First-principles data

oxygen-containing Σ = 3 (112)[1-10] symmetrical tilt boundary in face-centred cubic Ir, solute coverage of 1.38 nm⁻² by DFT (PBEsol) (remark: the same calculation in r2SCAN missed its lab check) -> impurity segregation energy at its preferred segregation site, relative to its preferred site in bulk iridium (negative if bound) -0.87 eV